* c-Si, complex of substitutional C and substitutional Sb, charge -1, Cs but nearly C3v symmetry, local vibrational mode: the highest of 2: PBEsol at r2SCAN's lattice harmonic wavenumber (64-site cell, one k-point) 757 cm-1
* β-Si3N4(0001) with 6.0 NH2 and 6.0 NH per nm², band of the C-H stretch of CH3 bonded to N (the higher in wavenumber of 2 such; 2 modes per cell) at the reacting site after the step N-H* + SiMe2(NMe2)2 → N-SiMe2(NMe2)* + HNMe2, 1.5 nm² cell: GGA-PBEsol (remark: such values missed their lab check in r2SCAN+rVV10; the product may have lower forms) harmonic wavenumber (intensity-weighted mean) 2914 cm-1
* a-SiO₂ terminated by OH at an areal density of 4.1 nm⁻², band of the antisymmetric Si-Cl stretch of Cl bonded to Si (mixed with the skeletal bend at Si bonded to C, two Cl and O; one mode per cell) at the reacting site after the step O-H* + Si(nPr)Cl3 → O-Si(nPr)Cl2* + HCl, simulation cell of 1.5 nm²: rev-vdW-DF2 (remark: such values missed their lab check in r2SCAN+rVV10; one small patch, and a learned potential made the glass; the product may have lower forms) harmonic wavenumber 543 cm-1
* 4H-SiC, complex of a Ti-for-Si substitution and a native C interstitial, 4H polytype, charge -2, Cs symmetry, local vibrational mode: the highest of 2, mainly a stretch of C-C: PBEsol at r2SCAN's lattice harmonic wavenumber 1326 cm-1
* m-ZrO₂, complex of a La-for-Zr substitution and the H interstitial, charge 0, C1 symmetry, local vibrational mode: the 2nd highest of 2, a bend or wag of H across its bond to O: RPBE at r2SCAN's lattice (remark: the structure may be metastable in r2SCAN) harmonic wavenumber 1115 cm-1
* wurtzite ZnO [P63mc], N on O's site next to N on O's site, charge +2, C1 symmetry, local vibrational mode: the only one, mainly a stretch of N-N: PBEsol at r2SCAN's lattice (remark: its lab check passed, but had no case like this; the structure may be metastable in r2SCAN; the structure changed as it relaxed) harmonic wavenumber 2155 cm-1
* gaseous Mo(CO)⁺, sextet, cation of: carbonylmolybdenum: ωB97X-D3(BJ) harmonic wavenumber (mode 1 of 4 in ascending order) 264 cm-1, harmonic wavenumber (mode 2 of 4 in ascending order) 266 cm-1, harmonic wavenumber (mode 3 of 4 in ascending order) 286 cm-1, harmonic wavenumber (mode 4 of 4 in ascending order) 2292 cm-1
* a-InGaZnO₄ terminated by OH at an areal density of 6.9 nm⁻², band of the O-H stretch of OH bonded to Ga and In (2 modes per cell), simulation cell of 1.2 nm²: r2SCAN+rVV10 (remark: such values missed their lab check in r2SCAN+rVV10; one small patch, and a learned potential made the glass) harmonic wavenumber (intensity-weighted mean) 3786 cm-1, anharmonic wavenumber (Morse estimate) 3600 cm-1, harmonic wavenumber with D in place of H 2757 cm-1
* (2×1)-reconstructed Ge(100) surface with each dimer atom capped by a single H, loss peak (mostly the Ge-H stretch of GeH bonded to three Ge) in the infrared difference spectrum (after less before, reacting groups only, field normal to the surface, 20 cm-1 line width) of the step Ge-H* + SiMe3(NMe2) → Ge-SiMe3* + HNMe2, simulation cell of 1.3 nm²: r2SCAN+rVV10 (remark: the product may have lower forms) harmonic wavenumber 2057 cm-1
* (1̄11)-oriented monoclinic HfO₂ with a bare surface, band of the rock of CH3 bonded to N (the highest in wavenumber of 3 such; one mode per cell) at the reacting site after the step SiMe3(NMe2) → SiMe3* + NMe2*, simulation cell of 1.3 nm²: rev-vdW-DF2 (remark: such values missed their lab check in r2SCAN+rVV10; the product may have lower forms) harmonic wavenumber 1168 cm-1
* AlN(101̄0) with NH₂ and H coadsorbed one per site on all first-layer Al and N atoms respectively, band of the Al-N stretch of NH2 bonded to Al and Hf (mixed with the motion of the slab's own bonds; one mode per cell) at the reacting site after the step N-H* + Hf(NMe2)4 → N-Hf(NMe2)3* + HNMe2, simulation cell of 0.9 nm²: r2SCAN+rVV10 (remark: noisy force constants; the product may have lower forms) harmonic wavenumber 690 cm-1
* wurtzite GaN [P6₃mc, no. 186], native N interstitial, charge -1, Cs symmetry, local vibrational mode: the 3rd highest of 5: PBEsol at r2SCAN's lattice harmonic wavenumber 834 cm-1
* hydroxylated α-Al₂O₃(0001) surface with 15.3 bridging OH groups per nm², band of the bend of OH bonded to Mo (mixed with the Mo-O stretch of O bonded to Al and Mo; one mode per cell) at the reacting site after the step O-MoF5* + H2O → O-MoF4(OH)* + HF (earlier: MoF6 binds at O-H and loses F as HF), simulation cell of 1.4 nm²: r2SCAN+rVV10 (remark: such values missed their lab check in r2SCAN+rVV10; the product may have lower forms) harmonic wavenumber 811 cm-1
* H-covered In0.5Ga0.5P(001)-2×2, loss peak (mostly the P-H stretch of PH bonded to Ga, In and P) in the infrared difference spectrum (after less before, reacting groups only, field normal to the surface, 20 cm-1 line width) of the step PH3(g) + H* → PH2* + H2(g) (at a surface P atom; with one H on each dimer), simulation cell of 1.3 nm²: r2SCAN+rVV10 (remark: the product may have lower forms) harmonic wavenumber 2399 cm-1